At the r2SCAN meta-GGA level, NiPdPtAl [Pmmm] shows a bulk modulus of 206 GPa. At the r2SCAN meta-GGA level, orthorhombic ScAgF5 [Immm] shows a minimum scandium–fluorine bond distance d_min of 1.99 Å and a minimum silver–fluorine bond distance d_min of 2.02 Å.